Crystal & Space group & System & Functional & Result \\
\hline
Sc$_{2}$MgGe$_{2}$ & P4/mbm & - & PET-OMat-S (machine-learned potential) & energy of formation -0.70 eV per atom \\
gadolinium monosilicide & Pnma & - & PBEsol+U & theoretical band gap 0.00 eV \\
Ga$_{2}$Mg & I4/mmm & Zn$_{\mathrm{Mg}}$ defect, 1/9 substitution & r²SCAN+D4 & density of states within about 0.4 eV of the Fermi level 0.357 states/eV per atom \\
Co3Cu5 & R-3m & - & MEAM (force field) & volume 11.6 Å³ per atom \\